Compound, Space group, Method, ΔHf [eV atom⁻¹]
BiPbSbTe4, No. 166, r2SCAN, -0.3